Computed values

crystal, space group, system, functional, result
O5SiV2, "Fddd, orthorhombic", -, Boltzmann equation in r2SCAN+U, "wave-like tunneling fraction of the lattice thermal conductivity at 300 K from the Boltzmann transport equation with r2SCAN+U 6.89 %; mean phonon Γ/ω (r2SCAN+U, 300 K) 1.4 %"
Cu2Ge4O13Sc2, "P21/m, monoclinic", -, r2SCAN+U, shear modulus G 44 GPa; modulus of elasticity 114 GPa
B4OsRe, "P-6m2, hexagonal", -, r2SCAN meta-GGA, formation energy from the elements -0.37 eV atom⁻¹
Ge2Y, "I41/amd, tetragonal", (103) facet, DFT (PBEsol), surface energy γ 0.72 J/m2